{"formula": "Cu2Si", "sg": "P-62m", "case": "(10-10) surface, 21.9 Å film", "xc": "LDA", "work function [eV]": 5.0}
{"formula": "tetragonal Mg₃Au₂In", "sg": "P4/mmm, No. 123", "case": "(110) face, 9.4 Å film", "xc": "r2SCAN", "remark": "doubtful", "work function [eV]": 4.1}
{"formula": "Hf₂Au₃Cu", "case": "(110)-oriented slab, about 7 Å thick, with Pd for the outermost Au", "xc": "PBEsol", "work function [eV]": 4.3}
{"formula": "CrRh₃", "case": "(100)-oriented slab, about 8 Å thick, with V for the outermost Cr", "xc": "r2SCAN", "remark": "doubtful", "work function [eV]": 4.8}
{"formula": "rhombohedral Sn₂Te₃", "sg": "R3̄m, No. 166", "case": "2D sheet, 3 layers", "xc": "rVV10", "work function [eV]": 5.1}
{"formula": "Pd₄Au₅", "case": "(100)-oriented slab, about 8 Å thick ({110} on the underlying cubic axes), with Zn for the outermost Au", "xc": "HSE12s+SOC", "work function [eV]": 4.7}
{"formula": "tetragonal CePd₂Si₂", "sg": "I4/mmm, No. 139", "case": "(100) face, 4.1 Å film", "xc": "r2SCAN", "work function [eV]": 4.1}
{"formula": "orthorhombic Ag₅Cu₄", "sg": "Fmm2, No. 42", "case": "(010) face, 5.9 Å film", "xc": "HSE06", "work function [eV]": 4.1}
{"formula": "tetragonal LaRh₄Ge₂", "sg": "P4₂/mnm, No. 136", "case": "(001) face, 9.7 Å film", "xc": "PBEsol", "work function [eV]": 4.2}
{"formula": "Sc3SnO", "sg": "P4/mbm", "case": "(100) surface, 9.2 Å film", "xc": "optB86b-vdW", "work function [eV]": 2.9}
{"formula": "BaPd2Ge", "sg": "P63/mmc", "case": "(11-20) surface, 6.6 Å film", "xc": "vdW-DF3-opt1", "work function [eV]": 3.3}
{"formula": "MgZnBi", "case": "neutral point defect Mg_Zn in a sheet, 24-atom cell", "xc": "r2SCAN", "remark": "doubtful", "work function [eV]": 3.9}